DFT results

triclinic V19S36 (P1) / HSE06 / calculated band gap: 0.72 eV
tetragonal K2Li3MnO4 (I41/acd) / r2SCAN+U / calculated band gap: 1.78 eV
monoclinic Na3Bi2O6 (C2) / r2SCAN / calculated band gap: 0.68 eV
NbAl (P4/mmm) / r2SCAN / calculated band gap: 0.00 eV
orthorhombic K3Na2In4I9 (Immm) / HSE06 with spin-orbit coupling / calculated band gap: 1.79 eV
cubic MgTe (Pm-3n) / HSE06 / calculated band gap: 3.00 eV; vs measured: MgTe (phase not stated): band gap = 3.49 eV
YMgReN4 (P4122) / HSEsol / calculated band gap: 2.82 eV
trigonal In2HfTe4 (P-3m1) / HSE06 / calculated band gap: 0.42 eV
InBS3 (R-3c) / HSE06 / calculated band gap: 1.52 eV
orthorhombic LaNdO3 (Pna21) / PBE0 (remark: 4f levels left out) / calculated band gap: 6.16 eV
cubic Na3Ga3Sb4 (I-43d) / HSE06 / calculated band gap: 0.45 eV
spinel MgIn2O4 / r2SCAN / calculated band gap: 2.60 eV
trigonal Ca7Mg2Te4Se5 (P-3m1) / G0W0 with spin-orbit coupling / calculated band gap: 2.93 eV
tetragonal Ba4Sn3O10 (I4/mmm) / HSE06 / calculated band gap: 3.13 eV
tetragonal Sr2IrTaO6 (I4/m) / HSE06 / calculated band gap: 3.01 eV
AlNbO3 (P-62m) / HSE06 / calculated band gap: 1.97 eV